Computed values

At the HSE06 level, the (10-10) face of Mg3RhCu2In3 (P-62m, no. 189) (film 13.1 angstroms in thickness) shows a WF of 4.07 eV.
According to LDA, the (010) face of Sc6Se2S3 (C2/m, no. 12) (film 11.0 angstroms in thickness) has a WF of 3.57 eV.
According to HSE12, the (110) face of Zr3Ti2Ag (P4/mmm, no. 123) (film 10.8 angstroms in thickness) has a WF of 3.86 eV.
According to MS-B86bl, the (10-10) face of Mg4Au3As (R-3m, no. 166) (film 6.7 angstroms in thickness) has a WF of 3.85 eV.
According to r2SCAN, neutral Al on the Mg site in a sheet of Mg2Al2S2Se3 (36-atom simulation cell) has a WF of 2.99 eV.
At the optB86b-vdW level, the (100) face of La2Rh2Pd (P4/mbm, no. 127) (film 11.0 angstroms in thickness) shows a WF of 3.34 eV.
According to HISS+SOC, the (110) face of V3Ir (Fm-3m, no. 225) (film 10.5 angstroms in thickness) has a WF of 4.93 eV.
At the PBEsol level, the (001) face of Sc3GeTe2 (Fddd, no. 70) (film 6.0 angstroms in thickness) shows a WF of 3.77 eV.
At the r2SCAN+D3(BJ)-ATM level, the (010) surface of Pd6Cu5Ge (Cmmm) (6.3 Å film) shows a WF of 4.80 eV.
At the LDA level, a film, in (101) orientation, of Pd2AgCu3 (≈8-Å-thick layer, film plane {310} in the underlying cubic frame) shows a WF of 4.78 eV.
According to HSE06, the (11-20) face of SrPtAl2 (R-3m, no. 166) (film 10.8 angstroms in thickness) has a WF of 3.82 eV.
According to r2SCAN-L, the (110) surface of half-Heusler ZrNiGe (F-43m) (6.2 Å film) has a WF of 3.95 eV.